compound & case & method & remark & result \\
\hline
freestanding polar orthorhombic (Pmn2_1) HfO$_{2}$ (010) slab with 4 cation layers & indices based on a 3.4 × 5.1 × 3.8 Å unit cell, bare surfaces & r²SCAN+rVV10 & not checked against measurements & surface energy per unit area (mean of both faces) 1.30 J/m^2; E$_{rel}$ (reference: bulk monoclinic P21/c) 632.7 meV per cation; relative energy of the parent bulk polymorph, referenced to bulk monoclinic P21/c 109.9 meV per cation; vacuum-level difference ΔE$_{vac}$ between the two sides (absolute value) 0.00 eV \\
unsupported 8-cation-layer (101) slab cleaved from ferroelectric o-ZrO$_{2}$ (Pca21) & 37 Å² surface cell with 1 N on the positive face and 1 F on the negative, each in place of one O, polar along [001] & HSE06 on r²SCAN+rVV10 geometries & not checked against measurements & surface energy per unit area (mean of both faces, relative to the crystal and free HF and NH3 and H2O at 0 K) 1.65 J/m^2; energy relative to the bulk monoclinic (P21/c) phase and free HF and NH3 and H2O at 0 K 541.2 meV per cation; relative energy of the parent bulk polymorph, referenced to bulk monoclinic P21/c 62.7 meV per cation; energy change from the bare film (per pair of charges put on the faces, taking up HF and NH3 and giving off H2O, negative if favorable) -0.574 eV; ΔE$_{vac}$ (P+ surface minus P− surface) -0.90 eV; shift in bulk-based ionization potential from the bare-slab value (averaged over both surfaces) 0.17 eV \\